formula  symmetry  method  result
CsPb3Cu4Cl12  #155  r2SCAN+U+rVV10  calculated Eg (with SOC) 0.00 eV
Sc8OSe4S3  #166  r2SCAN  partial DOS of Sc 3d states at EF per eV and Sc atom 0.65; partial DOS of O 2p states at EF per eV and O atom 0.052; partial DOS of Se 4p states at EF per eV and Se atom 0.053; partial DOS of S 3p states at EF per eV and S atom 0.022
ScCoGa  #189  r2SCAN  Ga 4p electron count per atom (filled states) 2.5; centre of gravity of the occupied Ga 4p states with respect to the Fermi energy -2.76 eV
Ba4RhAg2  C2/m  r2SCAN  46 component of the elastic stiffness tensor in Voigt notation 0.4 GPa